First-principles data

| formula | space group | case | functional | result | experiment |
|---|---|---|---|---|---|
| LiMgAl2 | I4/mmm | (110) surface | DFT (r2SCAN) | electron work function 4.01 eV | - |
| ordered In0.5Ga0.5As | Pmn2_1 | - | r2SCAN+rVV10 | ΔEf -0.37 eV atom⁻¹ | - |
| CuMgO2 | Cmme | - | hybrid DFT (HSE06) | ΔEf -1.71 eV atom⁻¹ | - |
| CsY2Zr2N5 | R-3m | - | DFT (r2SCAN) | net spin moment 0.00 μB/atom | - |
| (411) TiO2 surface | Pbca | - | DFT (r2SCAN) | γ_surf 0.96 J/m2 | TiO2 (rutile, P42/mnm): mean surface energy = 2.2 J/m² (surface enthalpy) |
| Zr8OsW15O64 | R3 | - | hybrid DFT (HSE06) | calculated E_gap 2.41 eV | - |
| La2Co | Pnma | - | DFT (r2SCAN) | shear modulus μ 17 GPa; tensile modulus 44 GPa | - |
| YAlO3 | Pnma | - | DFT (r2SCAN) | self-trapping energy of the hole polaron 0.49 eV; hole polaron level above the VBM 1.52 eV | - |
| Tl2WO4 | P-1 | - | hybrid DFT (HSE06) | calculated E_gap 2.96 eV | - |
| (100) Zn17Ti15N32 surface | P1 | slab: large | RPBE | Ead of H using RPBE -2.20 eV; Ead of Cl using RPBE -0.99 eV; hydrogen adsorption energy minus chlorine adsorption energy calculated with the RPBE functional -1.21 eV | - |
| (101) LaRh2P2 surface | P4/nmm | - | DFT (r2SCAN) | γ_surf 1.03 J/m2 | - |
| BaHo3(OH)10F·H2O | P1 | - | DFT (r2SCAN) | cell volume per atom 9.4 Å³/atom | - |
| Pd6AsS | C2 | - | hybrid DFT (HSE06) | ΔEf -0.39 eV atom⁻¹ | - |
| CrVO4 | Imma | - | r2SCAN+U | shear modulus μ 86 GPa; tensile modulus 216 GPa | - |
| Ac6NiI10 | P-1 | - | r2SCAN+rVV10 | density 5.80 g/cm^3; energy relative to competing phases 35 meV per atom; cohesive energy Ec 3.93 eV atom⁻¹ | - |
| PaGeTe | I4/mmm | - | DFT (r2SCAN) | shear modulus μ 53 GPa; tensile modulus 130 GPa | - |
| (10-2) Cs5RbPtTe2 surface | Pm | - | r2SCAN+rVV10 | γ_surf 0.27 J/m2 | - |
| CuMo3Te4 | P-1 | - | r2SCAN+rVV10 | ΔEf -0.20 eV atom⁻¹ | - |
| K2Ti3O6 | P2_1/m | - | DFT (r2SCAN) | cell volume per atom 13.2 Å³/atom | - |
| alpha-B2O3 | - | - | DFT (r2SCAN) | self-trapping energy of the hole polaron 0.82 eV; hole polaron level above the VBM 2.23 eV | - |
| (010) Ba3Al12S20 surface | Pm | - | DFT (r2SCAN) | γ_surf 0.59 J/m2 | - |
| La16CuIr7O48 | P-1 | - | r2SCANh | density 6.98 g/cm^3; energy relative to competing phases 38 meV per atom | - |
| La3GaHf5Se3S10 | C2/m | - | DFT (PBEsol) | shear modulus μ 22 GPa; tensile modulus 58 GPa | - |
| geikielite (MgTiO3) | R-3 | - | DD-r2SCANH | calculated E_gap 6.18 eV | band gap = 3.7 eV (geikielite) |
| Li8Ti18N27 | P-31m | - | DFT (r2SCAN) | net spin moment 0.00 μB/atom | - |
| Bi2O5 | C2/c | - | DFT (r2SCAN) | ΔEf -0.73 eV atom⁻¹ | - |
| ordered W1.5Mo1.5Te4 | R3 | - | r2SCAN+rVV10 | cell volume per atom 25.6 Å³/atom | - |
| AgCu3I4 | I-42m | - | DFT (r2SCAN) | cell volume per atom 29.2 Å³/atom | - |
| Be6HgH12 | R-3 | - | r2SCAN+rVV10 | electron effective mass for density of states calculations 2.67 m_e; hole DOS mass 3.96 m_e; minimum energy separation to the next conduction band for states near the CBM 0.56 eV; effective electron mass mn* in the direction of lowest mass 0.40 m_e; effective electron mass mn* in the direction of largest mass 0.81 m_e; abs(Ec↑ − Ec↓) 0.00 eV | - |
| double perovskite Ba2MgMoO6 | - | - | r2SCAN+rVV10 | ΔEf -2.98 eV atom⁻¹ | - |
| TlZn2RhSe4 | R-3m | - | DFT (r2SCAN) | cell volume per atom 22.9 Å³/atom | - |
| (111) VIr4Be3 surface | Pmmn | - | DFT (r2SCAN) | γ_surf 2.95 J/m2 | - |